crystal  space group  case  theory  result  expt.
cubic CsAuF6 (cesium hexafluoroaurate)  No. 216  -  r2SCAN  magnetic moment 0.00 μB/atom  -
monoclinic Mg2ZrI6  No. 11  -  r2SCAN+rVV10  magnetic moment 0.00 μB/atom  -
Ta2ReIr5B  P4/nmm  -  r2SCAN  theoretical density 19.86 g/cm^3; energy relative to the most stable decomposition products 112 meV per atom; cohesive energy 7.83 eV/atom; DOS at the Fermi level 0.32 per eV per atom  -
HfZn3  Pm-3m  -  r2SCAN  theoretical density 9.74 g/cm^3; cohesive energy 2.91 eV/atom; DOS at the Fermi level 0.57 per eV per atom  -
tetragonal UNi4B2  No. 136  -  r2SCAN  theoretical density 10.80 g/cm^3; cohesive energy 5.52 eV/atom; DOS at the Fermi level 0.78 per eV per atom  -
monoclinic CuCoO(AsO4)  No. 15  -  r2SCAN  V/N 10.5 A^3/atom  -
monoclinic Cs3Sb7  No. 4  -  HSE06  calculated minimum direct energy gap 1.52 eV  -
monoclinic NaLi2BeAlS4  No. 4  without spin polarization  r2SCANh  calculated minimum direct energy gap 5.25 eV; theoretical density 1.92 g/cm^3  -
orthorhombic Sr2PdO3  No. 71  -  r2SCAN  theoretical density 6.05 g/cm^3; energy relative to the most stable decomposition products -44 meV per atom; cohesive energy 4.98 eV/atom  density = 6.06 g/cm³ (X-ray density, X-ray powder diffraction)
MnPO4·H2O  C2/c  -  a test of r2SCAN+U+rVV10's magnetic order (no splitting calculated)  HSE06-calculated average altermagnetic (AM) splitting of opposite-spin bands 0.000 eV  -
K2ThO3  C2/m  -  r2SCAN  theoretical density 5.33 g/cm^3; energy relative to the most stable decomposition products -85 meV per atom; cohesive energy 5.51 eV/atom  K2ThO3 (monoclinic, Li2TiO3 type, C2/c): density = 5.4 g/cm³ (experimental density)
tetragonal Gd3Pd2N3  No. 139  -  PBE  maximum local magnetic moment 6.84 Bohr magnetons; μ0M 1.91 T; modulus of the electron spin polarization P(EF) 85 %; energy of the lowest non-ferromagnetic order relative to the ferromagnetic state 0.0 meV per magnetic atom  -